Simulation summary

a-InGaZnO4 model prepared by cooling at 270 K/ps, Zn atom (bonded to 4 O; 2.51 Å from the defect) at interstitial H (charge -1; as a hydroxyl; nearest metals Zn at 2.4 Å, Zn at 2.5 Å, Ga at 2.5 Å, Zn at 2.9 Å and Zn at 3.1 Å) | HSE06 on r2SCAN geometries (remark: such values missed their lab check; a learned potential made the glass; metals trap two of the electrons, and in HSE06 such forms are almost never as stable as charge +1) | electric quadrupole interaction constant C_Q(⁶⁷Zn): 20.8 MHz